Computed values

NaEu2AlP3 in No. 12; PBE+U; formation energy -0.92 eV/atom
zinc-blende HfC; PBE0 (remark: doubtful: the step to a band edge, which was taken from another method's bands, may not hold here); calculated band gap 1.65 eV
HfSe2, atomically thin sheet; LDA; mean electron effective mass 0.29 m_e
paraelectric LiNbO3; PBEsol; hole mass (harmonic mean over directions) 1.763 m_e